With LDA, we obtain for a two-dimensional (2D) nanosheet of Ca2HgI4 [R-3m] (1 monolayer) an ionization potential (IP) of 6.46 eV.
Calculations on the Cu2ZnSiS3Se(010) surface [Cm] (t_film = 14.8 Å) with r²SCAN yield an ionization potential (IP) of 5.66 eV.
Calculations on the Rb2LiAlH6(110) surface [Fm-3m] (t_film = 8.4 Å) with PBEsol yield an ionization potential (IP) of 4.29 eV.
With HSE06, we obtain for a thin (11-20)-oriented layer of MgCN2 (~8 Å thick) an ionization potential (IP) of 6.04 eV.
Calculations on the InAlSe2(001) surface [C2/c] (t_film = 7.4 Å) with HSEsol yield an ionization potential (IP) of 5.43 eV.
With HSE06, we obtain for a thin (110)-oriented layer of K2NiO2 (thickness ~11 Å, Co replacing the outermost Ni atoms) an ionization potential (IP) of 4.78 eV.
Calculations on the LuAgTe2(11-20) surface [P-3m1] (t_film = 10.6 Å) with HSE12s yield an ionization potential (IP) of 5.61 eV.
With vdW-DF3-opt1, we obtain for the (001) surface of Ca3Ag2F8 [P2/m] (9.6 Å film) an ionization potential (IP) of 6.41 eV.
With TASK, we obtain for a thin (11-20)-oriented layer of RbBS2 (~8 Å thick) an ionization potential (IP) of 4.13 eV.
With r²SCAN, we obtain for the SnGe3(001) surface [Cmcm] (hydrogen-terminated film, 4.2 Å thick) an ionization potential (IP) of 5.03 eV.
With PBEsol, we obtain for the (010) surface of Ba2GeNAs [P21/m] (8.4 Å film) an ionization potential (IP) of 2.94 eV.
Calculations on the Li3Tl2Br5(010) surface [C2/m] (t_film = 6.3 Å) with r²SCAN yield an ionization potential (IP) of 6.35 eV.